Simulation summary

At the r2SCAN level, the (001) surface of Hf2BN in Cmcm (9.5 Å film) shows a workfunction of 3.60 eV.